Within G₀W₀@r2SCAN + r2SCAN relaxation energies, interstitial Fe in HfO2 (P42/nmc) (remark: a lower state may be missing; less sure for a partly filled d or f shell; the host's gap may be too narrow; not converged with the cell's size; not checked against measurements) is found to have a trap level Et − Ev (3+/2+) of 2.96 eV.

An interstitial carbon atom in wurtzite AlN (total spin moment of 0 μB in the +4 charge state and 1 μB in the +3 charge state) was studied in HISS (remark: one charge is never the lowest (negative U); the same atoms are lower as another defect; an unsure charge correction; this method missed its lab check), where its trap level Et − Ev (4+/3+) equals 1.66 eV and its trap depth Ec − Et (4+/3+) equals 4.96 eV.

Mg on Si's site in diamond cubic Si (Fd-3m) was studied in r2SCAN with HSE06 band edges (remark: a charge may not be stable), where its trap level Et − Ev (-/2-) equals 1.03 eV and its trap depth Ec − Et (-/2-) equals 0.11 eV.

An osmium substitutional on silicon in β-Si₃N₄ (lowest-energy structure taken separately for each charge) was studied in r2SCAN (remark: not checked against measurements), where its trap level Et − Ev (0/-) equals 2.90 eV, its pressure coefficient of the energy separation from the VBM up to the (0/-1) level equals 6 meV/GPa and its pressure coefficient of the (0/-1) transition level relative to the conduction band, as depth below the CBM equals 9 meV/GPa.

Within HSE06, a silicon–carbon divacancy in 4H-SiC (hexagonal C site plus cubic (k) Si site, M(q = -2) = 0 μ_B, M(q = -3) = 1 μ_B) is found to have a trap level Et − Ev (2-/3-) of 3.06 eV and a trap depth Ec − Et (2-/3-) of 0.08 eV.

A scandium substitutional on silicon in α-quartz SiO₂ was studied in HSE06 (remark: less sure for a partly filled d or f shell; the host's gap may be too narrow; not checked against measurements), where its trap level Et − Ev (0/-) equals 1.48 eV and its trap depth Ec − Et (0/-) equals 6.35 eV.

Within r2SCAN, an interstitial nitrogen atom in beta-Ga₂O₃ (lowest-energy structure taken separately for each charge) (remark: not checked against measurements) is found to have a trap level Et − Ev (+/0) of 1.34 eV, a pressure coefficient of the energy separation from the VBM up to the (+1/0) level of -4 meV/GPa and a pressure coefficient of the (+1/0) transition level relative to the conduction band, as depth below the CBM of 49 meV/GPa.

A silver substitutional on silicon in sinoite (Si₂ON₂) was studied in HSE06 (remark: less sure for a partly filled d or f shell; the host's gap may be too narrow), where its trap level Et − Ev (2-/3-) equals 4.42 eV and its trap depth Ec − Et (2-/3-) equals 2.18 eV.

boron atom replacing selenium in a free-standing 2H-WSe₂ monolayer was studied in r2SCAN+rVV10 (remark: such values missed their lab check), where its trap level Et − Ev (+/0) equals -0.20 eV, its trap depth Ec − Et (+/0) equals 1.90 eV, its Fermi-level position of the +1/0 charge-state transition, with the vacuum level as zero equals -5.54 eV, its trap level Et − Ev (0/-) equals 0.62 eV, its trap depth Ec − Et (0/-) equals 1.08 eV and its Fermi-level position of the 0/-1 charge-state transition, with the vacuum level as zero equals -4.72 eV.

An interstitial hydrogen atom in zinc-blende GaP (lowest-energy structure taken separately for each charge) was studied in DD-r2SCAN (remark: not checked against measurements), where its trap level Et − Ev (+/-) equals 1.31 eV, its pressure coefficient of the energy separation from the VBM up to the (+1/-1) level equals -28 meV/GPa and its pressure coefficient of the (+1/-1) transition level relative to the conduction band, as depth below the CBM equals 10 meV/GPa.

Within r2SCAN+rVV10 on r2SCAN geometries, an extra Mg atom in organosilicate glass (SiCOH) with two methyl groups to three Si (mean over cells' lowest sites) (remark: not checked against measurements; the glass is a bond-switching model) is found to have a trap level Et − Ev (2+/0) of 3.39 eV.

A technetium substitutional on zirconium in monoclinic ZrO₂ (lowest-energy structure taken separately for each charge) was studied in DD-r2SCAN (remark: not checked against measurements), where its trap level Et − Ev (0/-) equals 4.39 eV, its pressure coefficient of the energy separation from the VBM up to the (0/-1) level equals 20 meV/GPa and its pressure coefficient of the (0/-1) transition level relative to the conduction band, as depth below the CBM equals -18 meV/GPa.